DFT results

ωB97M-V//r²SCAN+rVV10 run on OH-terminated amorphous SiO2 (4.1 OH nm⁻²), reaction O-H* + AlCl3 → O-AlCl2* + HCl, A = 1.45 nm² per cell (remark: r2SCAN+rVV10 missed its lab check on barriers; one patch of a glass that a learned potential made; the slab has a lower form) finished: transition-state energy relative to the separated reactants = -1.04 eV